{"formula": "ScYAlN₃ (scandium yttrium aluminum nitride)", "sg": "#107", "xc": "PET-MAD-S 1.6+D3(BJ) (machine-learned potential)", "heat of formation [eV/atom]": -1.73}
{"formula": "B₂Al₅As₅Sb₂", "sg": "#160", "xc": "DFT (LDA)", "heat of formation [eV/atom]": -0.21}
{"formula": "HfZrGeN", "sg": "#160", "xc": "RPBE", "remark": "doubtful: it includes the strain energy of another functional's geometry", "heat of formation [eV/atom]": -1.02}
{"formula": "LaLuO3", "sg": "P3m1", "xc": "DFT-PBEsol", "heat of formation [eV/atom]": -3.59}